Compound  Case  Theory  Remark  Total EI cross section (10 eV) [Å²]  Total EI cross section (12 eV) [Å²]  Total EI cross section (15 eV) [Å²]  Total EI cross section (20 eV) [Å²]  Total EI cross section (30 eV) [Å²]  Total EI cross section (50 eV) [Å²]
gaseous Al(O)H  name: hydridooxoaluminium  binary-encounter-Bethe (BEB) theory on Hartree-Fock orbitals with an ωB97M-V threshold  not checked against measurements  0.0200  0.438  1.21  2.51  4.13  5.31